Compound, Space group, Case, Theory, Remark, Result
MoP, P-6m2, "free-standing 1.12 nm thick (10-10) film, 8 atomic layers, unlike faces with the top one P-terminated, with 9.7 N atoms/nm² adsorbed in an ordered layer on the top face, 300 K, current along [0001]", PBEsol + non-self-consistent spin-orbit coupling on rescaled r2SCAN geometries, not checked against measurements, Sharvin conductance per unit width 8.76 G₀/nm; ballistic conductance per unit cross-sectional area 0.610 ×10¹⁵ S/m²; ballistic conductance per unit area relative to bulk 0.805; electrical conductivity normalized to the bulk value for the same constant relaxation time 0.708; ballistic conductance normalised by that of the bare film for the same transport direction 1.02
cubic Nb, #229, "substrate-free layer, 2.97 nm thick, parallel to the (111) plane, conduction along [10-1] at 300 K, 31 atomic planes thick", PBEsol on rescaled r2SCAN geometries, not checked against measurements; a slightly lower magnetic state may exist, Sharvin conductance per unit width 28.1 G₀/nm; ballistic conductance per unit cross-sectional area 0.740 ×10¹⁵ S/m²; ballistic conductance per unit area relative to bulk 0.387; electrical conductivity normalized to the bulk value for the same constant relaxation time 0.184
hexagonal Pd2Si, #189, "substrate-free layer, 0.9 nm thick, parallel to the (0001) plane, atomic layers: 5, termination: Pd/Si on both faces, cut 1.75 Å above the next Pd/Si layer, temperature: 300 K, transport direction: [11-20]", PBEsol on rescaled r2SCAN geometries, not checked against measurements, Sharvin conductance per unit width with E_F shifted by -0.2 eV 4.49 G₀/nm; Sharvin conductance per unit width with E_F shifted by -0.1 eV 3.37 G₀/nm; Sharvin conductance per unit width with E_F shifted by +0.1 eV 4.26 G₀/nm; Sharvin conductance per unit width with E_F shifted by +0.2 eV 4.48 G₀/nm
hexagonal Os, #194, "substrate-free layer, 0.71 nm thick, parallel to the (10-10) plane, conduction along [0001] at 300 K, 6 layers of atoms, each face ending in Os and cut 0.79 Å above the layer beneath", PBEsol on rescaled r2SCAN geometries, not checked against measurements; functionals differ widely on its moments, Sharvin conductance per unit width 13.4 G₀/nm; ballistic conductance per unit cross-sectional area 1.47 ×10¹⁵ S/m²; ballistic conductance per unit area relative to bulk 1.01; electrical conductivity normalized to the bulk value for the same constant relaxation time 0.492
tetragonal NbAs, #109, "substrate-free layer, 0.59 nm thick, parallel to the (001) plane, asymmetric slab of 4 atomic layers, ordered N adlayer (8.3 atoms/nm²) on the Nb-terminated top surface, 300 K, transport along the lower-conductivity in-plane <100> direction", PBEsol + non-self-consistent spin-orbit coupling on rescaled r2SCAN geometries, not checked against measurements, Sharvin conductance per unit width 5.25 G₀/nm; ballistic conductance per unit cross-sectional area 0.697 ×10¹⁵ S/m²; ballistic conductance per unit area relative to bulk 15.0; electrical conductivity normalized to the bulk value for the same constant relaxation time 9.05
cubic W, #229, "substrate-free layer, 2.24 nm thick, parallel to the (110) plane, conduction along [1-1-1] at 300 K, 10 atomic planes thick", PBEsol + non-self-consistent spin-orbit coupling on rescaled r2SCAN geometries, not checked against measurements, Sharvin conductance per unit width 27.7 G₀/nm; ballistic conductance per unit cross-sectional area 0.960 ×10¹⁵ S/m²; ballistic conductance per unit area relative to bulk 1.10; electrical conductivity normalized to the bulk value for the same constant relaxation time 0.920
TiSi2, Fddd, "free-standing 0.62 nm thick (010) film, with a the shortest axis and c the longest, 9 atomic layers, both faces Si-terminated and cut 0.72 Å above the next Ti layer, 300 K, current along [10-1]", PBEsol on rescaled r2SCAN geometries, not checked against measurements, Sharvin conductance per unit width 3.64 G₀/nm; ballistic conductance per unit cross-sectional area 0.458 ×10¹⁵ S/m²; ballistic conductance per unit area relative to bulk 0.782; electrical conductivity normalized to the bulk value for the same constant relaxation time 0.422
Mo, Im-3m, "free-standing 0.63 nm thick (100) film, 4 atomic layers, with 10.1 H atoms/nm² adsorbed in an ordered layer on the top face, 300 K, current along [001]", PBEsol on rescaled r2SCAN geometries, not checked against measurements, Sharvin conductance per unit width with E_F shifted by -0.2 eV 10.3 G₀/nm; Sharvin conductance per unit width with E_F shifted by -0.1 eV 9.65 G₀/nm; Sharvin conductance per unit width with E_F shifted by +0.1 eV 7.95 G₀/nm; Sharvin conductance per unit width with E_F shifted by +0.2 eV 7.06 G₀/nm
Ag, Fm-3m, "free-standing 0.24 nm thick (111) film, 1 atomic layer, 300 K, current along [10-1]", RPBE on rescaled r2SCAN geometries, not checked against measurements, Sharvin conductance per unit width 2.94 G₀/nm; ballistic conductance per unit cross-sectional area 0.938 ×10¹⁵ S/m²; ballistic conductance per unit area relative to bulk 1.08; electrical conductivity normalized to the bulk value for the same constant relaxation time 1.13
cubic Ta, #229, "substrate-free layer, 1.81 nm thick, parallel to the (111) plane, conduction along [10-1] at 300 K, 19 atomic planes thick", PBEsol + non-self-consistent spin-orbit coupling on rescaled r2SCAN geometries, not checked against measurements; functionals differ widely on its moments, Sharvin conductance per unit width 15.8 G₀/nm; ballistic conductance per unit cross-sectional area 0.681 ×10¹⁵ S/m²; ballistic conductance per unit area relative to bulk 0.377; electrical conductivity normalized to the bulk value for the same constant relaxation time 0.141
cubic AlNi, #221, "substrate-free layer, 4.05 nm thick, parallel to the (110) plane, conduction along [1-10] at 300 K, 20 atomic planes thick", r²SCAN, not checked against measurements, Sharvin conductance per unit width with E_F shifted by -0.2 eV 47.3 G₀/nm; Sharvin conductance per unit width with E_F shifted by -0.1 eV 46.0 G₀/nm; Sharvin conductance per unit width with E_F shifted by +0.1 eV 46.1 G₀/nm; Sharvin conductance per unit width with E_F shifted by +0.2 eV 45.6 G₀/nm
tetragonal TaP, #109, "substrate-free layer, 1.14 nm thick, parallel to the (001) plane, 8 atomic layers thick, inequivalent surfaces, Ta termination on top, in-plane current along the less conductive <100> direction at 300 K", PBEsol on rescaled r2SCAN geometries, not checked against measurements; functionals differ widely on its moments, Sharvin conductance per unit width with E_F shifted by -0.2 eV 7.35 G₀/nm; Sharvin conductance per unit width with E_F shifted by -0.1 eV 6.93 G₀/nm; Sharvin conductance per unit width with E_F shifted by +0.1 eV 6.14 G₀/nm; Sharvin conductance per unit width with E_F shifted by +0.2 eV 5.64 G₀/nm
cubic CoSi2, #225, "substrate-free layer, 1.24 nm thick, parallel to the (100) plane, conduction along [001] at 300 K, ordered array of 7.1 chlorine adatoms per nm² on the upper face of 9 atomic layers ending in silicon on both sides", r²SCAN, not checked against measurements, Sharvin conductance per unit width with E_F shifted by -0.2 eV 12.7 G₀/nm; Sharvin conductance per unit width with E_F shifted by -0.1 eV 12.2 G₀/nm; Sharvin conductance per unit width with E_F shifted by +0.1 eV 12.1 G₀/nm; Sharvin conductance per unit width with E_F shifted by +0.2 eV 11.0 G₀/nm
orthorhombic Ru2Si, #62, "substrate-free layer, 0.4 nm thick, parallel to the (010) plane, conduction along [100] at 300 K, 2 atomic planes thick", PBEsol + non-self-consistent spin-orbit coupling on rescaled r2SCAN geometries, not checked against measurements; very sensitive to the Fermi level, Sharvin conductance per unit width 2.74 G₀/nm; ballistic conductance per unit cross-sectional area 0.532 ×10¹⁵ S/m²; ballistic conductance per unit area relative to bulk 1.08; electrical conductivity normalized to the bulk value for the same constant relaxation time 1.04
Mo2N, I41/amd, "free-standing 0.64 nm thick (100) film, 3 atomic layers, 300 K, current along [001]", RPBE on rescaled r2SCAN geometries, not checked against measurements, Sharvin conductance per unit width with E_F shifted by -0.2 eV 3.74 G₀/nm; Sharvin conductance per unit width with E_F shifted by -0.1 eV 3.96 G₀/nm; Sharvin conductance per unit width with E_F shifted by +0.1 eV 3.42 G₀/nm; Sharvin conductance per unit width with E_F shifted by +0.2 eV 5.37 G₀/nm
Rh, Fm-3m, "free-standing 0.76 nm thick (100) film, 4 atomic layers, 300 K, current along [001]", RPBE on rescaled r2SCAN geometries, not checked against measurements; functionals differ widely on its moments, Sharvin conductance per unit width with E_F shifted by -0.2 eV 21.6 G₀/nm; Sharvin conductance per unit width with E_F shifted by -0.1 eV 22.4 G₀/nm; Sharvin conductance per unit width with E_F shifted by +0.1 eV 19.4 G₀/nm; Sharvin conductance per unit width with E_F shifted by +0.2 eV 17.1 G₀/nm
cubic AlCo, #221, "substrate-free layer, 0.71 nm thick, parallel to the (100) plane, 5 atomic layers, Al-terminated on both sides, T = 300 K, transport along [011]", r2SCAN on rescaled PBEsol geometries, not checked against measurements, Sharvin conductance per unit width 6.41 G₀/nm; ballistic conductance per unit cross-sectional area 0.704 ×10¹⁵ S/m²; ballistic conductance per unit area relative to bulk 1.86; electrical conductivity normalized to the bulk value for the same constant relaxation time 2.35; majority-spin fraction of the ballistic conductance 85 %
RuAl, Pm-3m, "free-standing 0.78 nm thick (111) film, 9 atomic layers, both faces Al-terminated, with 6.5 O atoms/nm² adsorbed in an ordered layer on the top face, 300 K, current along [1-21]", r²SCAN, not checked against measurements, Sharvin conductance per unit width 5.57 G₀/nm; ballistic conductance per unit cross-sectional area 0.557 ×10¹⁵ S/m²; ballistic conductance per unit area relative to bulk 0.407; electrical conductivity normalized to the bulk value for the same constant relaxation time 0.241; ballistic conductance normalised by that of the bare film for the same transport direction 1.11
hexagonal Ru, #194, "substrate-free layer, 0.68 nm thick, parallel to the (11-20) plane, conduction along [1-100] at 300 K, 5 atomic planes thick", PBEsol + non-self-consistent spin-orbit coupling on rescaled r2SCAN geometries, not checked against measurements; functionals differ widely on its moments, Sharvin conductance per unit width with E_F shifted by -0.2 eV 6.78 G₀/nm; Sharvin conductance per unit width with E_F shifted by -0.1 eV 7.24 G₀/nm; Sharvin conductance per unit width with E_F shifted by +0.1 eV 6.90 G₀/nm; Sharvin conductance per unit width with E_F shifted by +0.2 eV 6.35 G₀/nm
orthorhombic NiSi, #62, "substrate-free layer, 0.17 nm thick, parallel to the (010) plane, thickness 1 ML, temperature 300 K, current direction [001]", PBEsol on rescaled r2SCAN geometries, "not checked against measurements; as cut, the layer is separate chains rather than a bonded sheet; partly reconstructed from the ideal cut", Sharvin conductance per unit width with E_F shifted by -0.2 eV 3.15 G₀/nm; Sharvin conductance per unit width with E_F shifted by -0.1 eV 2.76 G₀/nm; Sharvin conductance per unit width with E_F shifted by +0.1 eV 1.39 G₀/nm; Sharvin conductance per unit width with E_F shifted by +0.2 eV 0.949 G₀/nm
Ir, Fm-3m, "free-standing 1.11 nm thick (111) film, 5 atomic layers, with 7.8 N atoms/nm² adsorbed in an ordered layer on the top face, 300 K, current along [10-1]", PBEsol + non-self-consistent spin-orbit coupling on rescaled r2SCAN geometries, not checked against measurements, Sharvin conductance per unit width with E_F shifted by -0.2 eV 18.1 G₀/nm; Sharvin conductance per unit width with E_F shifted by -0.1 eV 18.4 G₀/nm; Sharvin conductance per unit width with E_F shifted by +0.1 eV 17.6 G₀/nm; Sharvin conductance per unit width with E_F shifted by +0.2 eV 17.1 G₀/nm
cubic Au, #225, "substrate-free layer, 1.24 nm thick, parallel to the (100) plane, conduction along [011] at 300 K, 6 atomic planes thick", r²SCAN, not checked against measurements, Sharvin conductance per unit width 13.5 G₀/nm; ballistic conductance per unit cross-sectional area 0.846 ×10¹⁵ S/m²; ballistic conductance per unit area relative to bulk 0.937; electrical conductivity normalized to the bulk value for the same constant relaxation time 0.885
cubic Cu, #225, "substrate-free layer, 0.21 nm thick, parallel to the (111) plane, thickness 1 ML, temperature 300 K, current direction [10-1]", PBEsol on rescaled r2SCAN geometries, not checked against measurements, Sharvin conductance per unit width 3.60 G₀/nm; ballistic conductance per unit cross-sectional area 1.36 ×10¹⁵ S/m²; ballistic conductance per unit area relative to bulk 1.15; electrical conductivity normalized to the bulk value for the same constant relaxation time 1.29
cubic Al, #225, "substrate-free layer, 1.15 nm thick, parallel to the (111) plane, 5 atomic layers thick, top surface covered by an ordered nitrogen overlayer at 7.3 atoms nm⁻², T = 300 K, current ∥ [10-1]", RPBE on rescaled r2SCAN geometries, not checked against measurements, Sharvin conductance per unit width 11.1 G₀/nm; ballistic conductance per unit cross-sectional area 0.735 ×10¹⁵ S/m²; ballistic conductance per unit area relative to bulk 0.509; electrical conductivity normalized to the bulk value for the same constant relaxation time 0.285; ballistic conductance normalised by that of the bare film for the same transport direction 0.548